Within r2SCAN, C on As's site next to C on As's site in cubic BAs in F-43m (charge 0) (remark: such values missed their lab check, which had only other elements; one k-point can split like atoms by about 0.3 eV) is found to have an initial-state B 1s core-level binding energy shift relative to the pristine crystal for an atom 1.5 Å from the defect center of 0.86 eV, an initial-state chemical shift of the B 1s binding energy with respect to the defect-free host, averaged over 2 atoms located 2.3 Å from the center of the defect of 0.07 eV, an initial-state chemical shift of the B 1s binding energy with respect to the defect-free host, averaged over 2 atoms located 2.5 Å from the center of the defect of 0.15 eV, an initial-state B 1s core-level binding energy shift relative to the pristine crystal for an atom 3.2 Å from the defect center of 0.08 eV, an initial-state B 1s core-level binding energy shift relative to the pristine crystal for an atom 3.4 Å from the defect center of -0.30 eV and an initial-state B 1s core-level binding energy shift relative to the pristine crystal for an atom 3.5 Å from the defect center of 0.44 eV.